a-SiO2 with an OH site density of 4.1 sites/nm², reaction O-H* + HfCl4 → O-HfCl3* + HCl at a full inhibitor layer of tris(dimethylamino)(methyl)silane (bound by SiMe(NMe2)3 + H* → SiC5H15N2* + C2H7N; 1.4 per nm²), in-plane cell area 1.45 nm², pressure of the gas 10 Pa / transition-state theory on ωB97M-V//r2SCAN+rVV10 (remark: not checked against measurements; one patch of a glass that a learned potential made; the slab has a lower form; with estimated vibrations) / Arrhenius activation energy of the surface reaction starting from the adsorbed state at 250 °C 0.70 eV / log10 k_fwd (k_fwd in s⁻¹, adsorbed reactant) at 250 °C 6.3 / log10 of the reactive uptake coefficient at 250 °C -2.7